Computed values

r2SCAN run on Sc₅CSe₄ (#87) finished: Drude plasma energy ħΩ_p = 3.29 eV, r.m.s. Fermi speed = 4.12 ×10⁵ m/s, bulk resistivity × electron mean free path = 21.2 ×10⁻¹⁶ Ω m², minimum plasma energy ħω_p = 2.64 eV, plasma frequency along the direction where it is highest = 4.31 eV, figure of merit ρλ along the optimal transport axis = 14.1 ×10⁻¹⁶ Ω m²